Calculated properties

Task: estimate the r2SCAN result for Br on O's site in tetragonal PbTiO3 (space group P4mm) (on the 1b site with 1 Ti neighbours at a mean 1.76 Å).
Answer: Bader charge of the Br atom (defect charge +1) -0.60 e